First-principles data

With PBEsol, we obtain for F diffusion along the Σ13 (431)[-111] symmetric tilt grain boundary in bcc Mo (remark: the same calculation in r2SCAN missed its lab check) an energy of substitutional F relative to the lowest-energy F configuration there of 0.47 eV and an energy of interstitial F above the most favourable F configuration there of 0.00 eV.
With r2SCAN, we obtain for F diffusion along the coincidence interface of Rh(111) with Si-terminated 3C-SiC(111) (matched at 4:3 surface cells, rotated by 30°, SiC strained by 0.7% and 0.7%) (remark: this method missed its lab check; an idealized interface) an energy of substitutional F relative to the lowest-energy F configuration there of 0.00 eV, an E(F_Rh + V_Rh pair) − E(most stable F state there) of 0.28 eV and an energy of interstitial F above the most favourable F configuration there of 1.30 eV.